an isolated slab with 6 metal-atom layers built from bulk ferroelectric Pca21 ZrO2 in the (111) orientation (polar axis c, with 1 × (OH⁻ added on the positive face and H⁺ added on the negative face), doped with 1 Al for Zr and 1 interstitial H per 46 Å² cell, dopants in the middle layers) was studied in r²SCAN+rVV10 (remark: not checked against measurements), where its Al doping energy ΔE with uptake of corundum Al2O3 and H2O and release of m-ZrO2 equals 0.973 eV per Al.